DFT results

| Crystal | Symmetry | Method | Result |
|---|---|---|---|
| Ba2CrNbO6 | Fm-3m, No. 225 | r2SCAN+U | minimum Nb–O interatomic distance 2.00 angstrom; minimum Cr–O interatomic distance 2.03 angstrom; minimum Ba–O interatomic distance 2.85 angstrom |
| MnNp2Cl8 | C2/m, No. 12 | r2SCAN+U+rVV10 | minimum Mn–Cl interatomic distance 2.53 angstrom; minimum Np–Cl interatomic distance 2.72 angstrom |
| BaNbS4 | C2/c, No. 15 | r2SCAN+rVV10 | NN S–S separation 2.07 angstrom; minimum Nb–S interatomic distance 2.37 angstrom; minimum Ba–S interatomic distance 3.18 angstrom |
| ScRhPdPt | Pmmm, No. 47 | r2SCAN meta-GGA | minimum Pd–Pt interatomic distance 2.78 angstrom; minimum Sc–Rh interatomic distance 2.78 angstrom |
| La4Pt2Au5 | P2/m, No. 10 | r2SCAN meta-GGA | NN Pt–Pt separation 2.74 angstrom; minimum Pt–Au interatomic distance 2.76 angstrom; NN Au–Au separation 2.83 angstrom; minimum La–Pt interatomic distance 2.99 angstrom |
| LiLaEuS3 | C2/m, No. 12 | r2SCAN meta-GGA | minimum Li–S interatomic distance 2.50 angstrom; minimum La–S interatomic distance 2.83 angstrom; minimum Eu–S interatomic distance 3.00 angstrom |
| Sr3Ga2 | C2/c, No. 15 | r2SCAN meta-GGA | NN Ga–Ga separation 2.56 angstrom; minimum Sr–Ga interatomic distance 3.29 angstrom |
| Tl(HF)2(AsF6)F2 | P21/c, No. 14 | r2SCAN+rVV10 | minimum H–F interatomic distance 0.96 angstrom; minimum As–F interatomic distance 1.71 angstrom; minimum Tl–F interatomic distance 2.11 angstrom |
| Ca3Ir2Ge3 | Cmcm, No. 63 | r2SCAN meta-GGA | minimum Ir–Ge interatomic distance 2.46 angstrom; minimum Ca–Ge interatomic distance 3.02 angstrom; minimum Ca–Ir interatomic distance 3.08 angstrom |
| AgNiRuF6 | P-31c, No. 163 | r2SCAN+U | minimum Ru–F interatomic distance 2.01 angstrom; minimum Ni–F interatomic distance 2.02 angstrom; minimum Ag–F interatomic distance 2.44 angstrom |
| C15H30O4 | P1, No. 1 | r2SCAN+rVV10 | minimum H–O interatomic distance 0.97 angstrom; minimum C–H interatomic distance 1.09 angstrom; minimum C–O interatomic distance 1.42 angstrom |
| Na3Co5O10 | Cm, No. 8 | r2SCAN+U | minimum Co–O interatomic distance 1.88 angstrom; minimum Na–O interatomic distance 2.33 angstrom |
| Sc3Ni7Si4 | C2/m | r2SCAN meta-GGA | minimum Ni–Si interatomic distance 2.27 angstrom; minimum Sc–Si interatomic distance 2.72 angstrom |
| Hf2TaB6 | P6/mmm, No. 191 | r2SCAN meta-GGA | NN B–B separation 1.79 angstrom; minimum Ta–B interatomic distance 2.47 angstrom; minimum Hf–B interatomic distance 2.49 angstrom |
| Ho3CuSnS7 | P63, No. 173 | r2SCAN meta-GGA | minimum Cu–S interatomic distance 2.21 angstrom; minimum Sn–S interatomic distance 2.38 angstrom; minimum Ho–S interatomic distance 2.71 angstrom |
| Ag5Ga2 | C2/c | r2SCAN meta-GGA | minimum Ag–Ga interatomic distance 2.79 angstrom |
| C13H14CuN2O6 | P-1 | r2SCAN+rVV10 | minimum H–O interatomic distance 0.99 angstrom; minimum H–C interatomic distance 1.08 angstrom; minimum C–O interatomic distance 1.24 angstrom; NN N–N separation 1.27 angstrom; minimum N–C interatomic distance 1.36 angstrom; NN C–C separation 1.38 angstrom |
| Tl3CuF6 | I4/mmm, No. 139 | r2SCAN+U | minimum Cu–F interatomic distance 1.93 angstrom; minimum Tl–F interatomic distance 2.31 angstrom |
| C14H12CuN4O4 | C2/c, No. 15 | r2SCAN+rVV10 | minimum N–H interatomic distance 1.03 angstrom; minimum C–H interatomic distance 1.08 angstrom; minimum C–O interatomic distance 1.25 angstrom; minimum C–N interatomic distance 1.33 angstrom; NN C–C separation 1.36 angstrom; minimum Cu–O interatomic distance 1.95 angstrom |
| Li2NiPdH6 | Fm-3m, No. 225 | r2SCAN meta-GGA | minimum Ni–H interatomic distance 1.59 angstrom; minimum Pd–H interatomic distance 1.76 angstrom; minimum Li–H interatomic distance 2.37 angstrom |
| Nb2Pt9Al | P4/mmm, No. 123 | r2SCAN meta-GGA | minimum Nb–Pt interatomic distance 2.75 angstrom; minimum Pt–Al interatomic distance 2.79 angstrom; NN Pt–Pt separation 2.79 angstrom |
| PbHS | P21/c, No. 14 | r2SCAN+rVV10 | NN H–H separation 0.75 angstrom; minimum Pb–S interatomic distance 2.66 angstrom |
| C6H17Ag2N3O5S2 | P21 | r2SCAN+rVV10 | minimum Ag–S interatomic distance 2.45 angstrom |
| calcium zirconium trioxide | R-3c, No. 167 | r2SCAN meta-GGA | minimum Zr–O interatomic distance 2.09 angstrom; minimum Ca–O interatomic distance 2.30 angstrom |